First-principles data

With r2SCAN+D3(BJ), we obtain for Pd2SeS3 [P-3m1] a formation energy per atom of -0.32 eV atom⁻¹. With HSE06, we obtain for La3CuSiSe7 [P63] a formation energy per atom of -1.67 eV atom⁻¹. Calculations on RbMgInBr6 [P312] with HSE06 yield a formation energy per atom of -1.47 eV atom⁻¹. Calculations on Pb5SSe2Te2 [R3m] with MACE-MPA-0 (machine-learned potential) yield a formation energy per atom of -0.50 eV atom⁻¹. With r2SCAN+rVV10, we obtain for Mg4ZnS4Se [R3m] a formation energy per atom of -1.52 eV atom⁻¹. With rSCAN, we obtain for RbKNaSb [P63mc] a formation energy per atom of -0.54 eV atom⁻¹. With SCAN, we obtain for NiSe6I2 [P-1] (remark: doubtful: it includes the strain energy of another functional's geometry) a formation energy per atom of -0.12 eV atom⁻¹. Calculations on Cd2Mg5S7 [R3m] with MACE-MPA-0+D3(BJ) (machine-learned potential) yield a formation energy per atom of -1.26 eV atom⁻¹.